Calculated properties

With ωB97X-D3(BJ), we obtain for the RhCl3···CH3CH2I precursor complex on the gas-phase oxidative-addition pathway to Rh(C2H5)Cl3I (in the singlet electronic state) a Hirshfeld charge of the first reactant fragment of -0.26 e.